Computed values

an SnS-type monolayer of GeS, at -2% strain along the zigzag axis with the other axis held, in a form that is relaxed from a start with the two planes slid opposite ways, and the metals close together between the chalcogens, on the polar form's lattice by r2SCAN+rVV10 (remark: not checked against measurements; the gap closes away from the polar form, so it's sensitive to the k-mesh) -> total energy with respect to the polar structure 86.23 meV per 4-atom cell
an SnS-type monolayer of Sn2SeTe (Sn and Se above, Sn and Te below), in a form with no polar shift, on the polar form's lattice by DFT-PBEsol (remark: not checked against measurements) -> total energy with respect to the polar structure 13.85 meV per 4-atom cell
SnS-type monolayer of SnSiS2 (Si and S above, Sn and S below), paraelectric phase, on the ferroelectric lattice by DFT-r2SCAN (remark: not checked against measurements; the gap closes away from the polar form, so it's sensitive to the k-mesh) -> total energy with respect to the polar structure 1129.20 meV per 4-atom cell
Janus monolayer Pb2STe of SnS type with Pb–S in the top sublayer and Pb–Te in the bottom sublayer, off-centring reoriented along the zigzag axis, fixed polar-form cell by DFT-PBEsol (remark: not checked against measurements) -> total energy with respect to the polar structure 22.87 meV per 4-atom cell